Calculated properties

crystal & space group & case & observed & method & remark & result \\
\hline
rock-salt ZnTe & Fm-3m & - & - & DFT-PBEsol & - & density of electronic states g(E) within roughly 0.2 eV on either side of the Fermi level 0.483 states/eV per atom; Fermi velocity averaged over the Fermi surface 6.799 10⁵ m/s \\
B$_{2}$CNi$_{2}$Tm & #139 & +4.5% [001]/[100] shear strain & - & PET-OMat-S (machine-learned potential) & - & E(ε) − E(0) 3.689 meV per atom; tangential stress 2.571 GPa \\
As$_{2}$B$_{5}$P$_{3}$ & #160 & uniaxial strain ε = -3% along [0001] & - & GFN1-xTB (tight binding) & - & E(ε) − E(0) 12.87 meV per atom; longitudinal stress in uniaxial tension (+) or compression (−) -11.23 GPa \\
Ge$_{3}$Sn$_{5}$ & #215 & (001) biaxial strain, ε = +2.4% & - & LDA (VWN) & - & calculated VBM–CBM gap 0.0 eV \\
MoSe$_{8}$W$_{3}$ & #25 & (010) biaxial strain, ε = -1.5% & - & GFN1-xTB (tight binding) & doubtful: it relaxed to a cell whose proportions differ from the given one's by over 8% & calculated VBM–CBM gap 1.2 eV \\
C$_{2}$SiTa & #160 & - & - & PET-OMAD-S (machine-learned potential) & - & elastic constant C$_{44}$ 56.13 GPa; ν$_{H}$ 0.311; longitudinal wave velocity of the polycrystalline aggregate 6.384 km/s; transverse wave speed c$_{T}$ in a polycrystalline solid 3.342 km/s; θ$_{D}$ from elastic constants 483.5 K \\
Mo$_{3}$W & #65 & uniaxial strain ε = -1.5% along [010] & - & EAM (force field) & - & mean atomic volume 16 Å³ per atom \\
HfO$_{5}$Ti$_{2}$ & #8 & (001) biaxial strain, ε = +2.4% & - & DFT-PBEsol & - & largest O–ligand distance in the first coordination shell 2.222 Å; ε$_{⊥}$ (normal to the (001) plane) -1.905 % \\
Cl$_{4}$Zr & #13 & P = 1.5 GPa & - & DFT (LDA) & doubtful & hole eff. mass (directional harmonic avg.) 1.222 m0 \\
Cd3ZnS4 & P3m1 & +2.4% biaxial strain in the (0001) plane, other dimensions held & - & PET-OMAD-S (machine-learned potential) & - & E(ε) − E(0) 10.86 meV per atom; mean biaxial stress (tension positive) 2.953 GPa \\
IrW$_{5}$ & #65 & P = 7.5 GPa & - & DFT-r2SCAN & - & calculated VBM–CBM gap 0.0 eV \\
Fe$_{3}$Ni$_{2}$ & #69 & (001) biaxial strain, ε = -0.5% & unstrained Fe0.6Ni0.4 (alloy, Fm-3m): ordered moment 2.44 μB (polycrystal, for Fe, 298 K, disordered, neutron scattering) & DFT-PBEsol & - & density of electronic states g(E) within roughly 0.2 eV on either side of the Fermi level 1.051 states/eV per atom; near-E$_{F}$ spin polarization -14.58 %; max. atomic spin moment m$_{s}$ 2.383 μ_B; E(ε) − E(0) 0.648 meV per atom; mean biaxial stress (tension positive) -1.671 GPa \\
CoO$_{2}$ & - & two-dimensional (2D) nanosheet & - & DFT-PBEsol & - & density of electronic states g(E) within roughly 0.2 eV on either side of the Fermi level 0.710 states/eV per atom; near-E$_{F}$ spin polarization -79.81 %; max. atomic spin moment m$_{s}$ 0.763 μ_B \\
H$_{8}$Li$_{3}$N$_{4}$Na & #5 & P = 4.5 GPa & - & DFT-PBE & - & calculated lowest direct band-gap energy E$_{dir}$ 3.434 eV \\
CGe$_{2}$Si$_{3}$ & #44 & uniaxial strain ε = -2% along [010] & - & PW91 & - & density of electronic states g(E) within roughly 0.2 eV on either side of the Fermi level 0.080 states/eV per atom \\
TiVZn$_{6}$ & #123 & uniaxial strain ε = +1% along [110] & - & DFT-r2SCAN & - & density of electronic states g(E) within roughly 0.2 eV on either side of the Fermi level 0.592 states/eV per atom; E(ε) − E(0) 0.574 meV per atom; longitudinal stress in uniaxial tension (+) or compression (−) 1.396 GPa \\
AgLi$_{2}$P & #63 & - & - & DFT-PBE & - & calculated density 3.761 g/cc; avg. NN distance r$_{NN}$ 2.512 Å; unit cell dimension a 7.531 Å; unit cell dimension b 6.513 Å; c lattice constant 5.498 Å; mean distance between the phosphorus site and the 10 closest atoms 2.763 Å \\
GeS$_{4}$Si & #82 & uniaxial strain ε = +2.4% along [110] & - & DFT-PBE & - & E(ε) − E(0) 1.012 meV per atom; longitudinal stress in uniaxial tension (+) or compression (−) 0.558 GPa \\
HfN$_{4}$Ti$_{7}$ & #44 & +1.5% [010]/[001] shear strain & - & GFN1-xTB (tight binding) & - & E(ε) − E(0) -54.95 meV per atom; tangential stress -6.399 GPa \\
NbScTe$_{2}$ & #164 & - & - & revPBE & - & density of electronic states g(E) within roughly 0.2 eV on either side of the Fermi level 0.488 states/eV per atom; Fermi velocity averaged over the Fermi surface 2.653 10⁵ m/s \\
Hf$_{2}$O$_{8}$ScTa & #82 & +3% biaxial strain in (001), no Poisson relaxation & - & PET-OMat-S (machine-learned potential) & - & E(ε) − E(0) 28.92 meV per atom; mean biaxial stress (tension positive) 12.81 GPa \\
Mo$_{2}$W & #69 & - & - & EAM (force field) & - & mean atomic volume 16 Å³ per atom \\
FeSe$_{4}$Ta & #65 & - & - & PET-OMat-S (machine-learned potential) & not the ground state & formation energy from the elements -0.4 eV per atom \\
Se$_{10}$Ta$_{3}$V & #38 & P = 0.5 GPa & - & DFT-PBEsol & doubtful: the gap is so narrow that the bands may be crossed or inverted & calculated lowest direct band-gap energy E$_{dir}$ 0.159 eV \\
Cd$_{2}$SeTe$_{2}$Zn & #156 & (0001) biaxial strain, ε = -0.75% & - & PET-OMAD-S (machine-learned potential) & without LO-TO splitting & highest phonon wavenumber at q = 0 (without LO–TO splitting) 191 cm⁻¹ \\
rocksalt HgTe & #225 & - & - & DFT-PBE & - & density of electronic states g(E) within roughly 0.2 eV on either side of the Fermi level 0.635 states/eV per atom; Fermi velocity averaged over the Fermi surface 7.567 10⁵ m/s; relative energy E$_{rel}$ (reference: P3221 structure) 92.59 meV per atom \\
AsGaIn$_{2}$Sb$_{2}$ & #156 & - & - & PET-OMat-S (machine-learned potential) & - & mean atomic volume 32 Å³ per atom \\
PtS$_{4}$Sn & #10 & +1% biaxial strain in (100), no Poisson relaxation & - & DFT (LDA) & - & calculated VBM–CBM gap 0.6 eV \\
SiTi & #65 & -4.5% biaxial strain in (001), no Poisson relaxation & - & DFT-PBE & - & density of electronic states g(E) within roughly 0.2 eV on either side of the Fermi level 0.495 states/eV per atom; E(ε) − E(0) 57.85 meV per atom; mean biaxial stress (tension positive) -15.80 GPa \\
C$_{2}$SiTi & #156 & - & - & PET-OMat-S (machine-learned potential) & - & wavenumber of the lowest-lying optical phonon at the Brillouin zone centre (negative if imaginary) 66.03 cm⁻¹ \\
AgI$_{2}$In & #140 & (110) biaxial strain, ε = +2% & - & DFT-PBEsol & - & mean atomic volume 32 Å³ per atom \\
HfNb4VN6 & P3m1 & - & - & DFT-PBEsol & - & density of electronic states g(E) within roughly 0.4 eV on either side of the Fermi level 0.525 states/eV per atom \\